H interstitial near the amorphous Al2O3/amorphous SiO2 interface, within amorphous Al2O3, 2.5 Å off interface 2, attached to 1 O in charge state q = +1, to 2 Al in charge state q = -1 by HISS (remark: one site in one model; shallow levels aren't counted; its depth differs with its charge) -> thermodynamically stable charge state with EF at the valence band maximum of amorphous Al2O3 1 e, q at EF = E_CBM of amorphous Al2O3 -1 e